First-principles data

Au1 Mg1 Ti2 (space group Pm, #6); r2SCAN (remark: the magnetic order is undecided); net magnetization 0.00 μB per atom
ordered InTe₀.₅Se₀.₅ (space group P-6m2, #187); a photovoltaic cell's simulation (drift-diffusion, with HSE06's gap and AMSET on r2SCAN's bands); solar cell efficiency 1.4 %; fill factor under solar illumination 39 %; short-circuit photocurrent normalised to incident solar power 373 mA/W; open-circuit photovoltage under sunlight 0.10 V
K2 Li2 Te6 Ti3 (space group R-3m, #166); r2SCAN (remark: the magnetic order is undecided); net magnetization 0.31 μB per atom
aluminium oxide (space group P2₁/c, #14); r2SCAN; net magnetization 0.00 μB per atom
B1 Co2 Mn1 (space group Amm2, #38); r2SCAN; net magnetization 0.00 μB per atom
Mg1 Nb1 Se3 (space group P-1, #2); r2SCAN+rVV10; heat of formation -1.02 eV/atom
Co3 Mn1 (space group Immm, #71), (114) facet; r2SCAN; surface energy γ 2.43 J/m^2
Co1 Zn1 (space group P4/mmm, #123), (110) facet; r2SCAN; electron work function 4.17 eV